Computed values

PBEsol on r2SCAN+rVV10 geometries run on unsupported 6-cation-layer slab model of the rutile (P42/mnm) TiO2 (110) surface, (2×1) surface supercell, unpassivated, 2 Al_Ti + 1 V_O per 38 Å², dopants in the top cation layer (remark: not checked against measurements) finished: solution energy (taking up corundum and giving off rutile TiO2) = 0.874 eV per Al, change in E_vac(dopant side) − E_vac(far side) due to doping = -0.39 eV
LDA on r2SCAN+rVV10 geometries run on antipolar o-HfO2 (001) film (Pbca, freestanding, 6 cation layers thick), indexed on a 10.0 × 5.2 × 5.0 Å cell, bare, doped with 1 Al for Hf and 1 interstitial H per 52 Å² cell, dopants in the middle layers (remark: not checked against measurements) finished: solution energy (corundum and H2O consumed, monoclinic HfO2 formed) = 0.906 eV per Al, absolute change in vacuum-level offset upon doping = 0.80 eV